{"formula": "RuF₅ adsorbed on Al-terminated RuAl(100) precovered with 14.9 H per nm²", "case": "surface cell area 1.07 nm²", "xc": "rev-vdW-DF2", "remark": "the layer rearranges into a higher form than its reference, and a lower one may exist", "shortest Ru-Al distance (adsorbate Ru, surface Al) [Å]": 2.66, "shortest Ru-Ru bond length at the adsorbate/surface interface [Å]": 3.12, "shortest F-Al distance (adsorbate F, surface Al) [Å]": 1.76, "r_max(Ru–F), adsorbate-internal bonds [Å]": 2.11}